| crystal | case | method | remark | result |
|---|---|---|---|---|
| atomic H adsorbed on Si-terminated CoSi2(111) precovered with 0.7 iPr-dad per nm² | 1.49 nm² cell, iPr-dad: 1,4-diisopropyl-1,4-diazabutadiene | r2SCAN+rVV10//rev-vdW-DF2 | the same calculation in rev-vdW-DF2 missed its lab check on clean surfaces; the clean surface's cell may differ in width | change in adsorption energy from the clean surface (positive if weaker) -0.01 eV |
| acetylacetone (enol) adsorbed on Ge(110), with one H on each top Ge atom | associative (non-dissociative) adsorption at 0.74 nm⁻² | rev-vdW-DF2//r2SCAN+rVV10 | not checked against measurements | adsorption energy (negative if bound) -0.38 eV |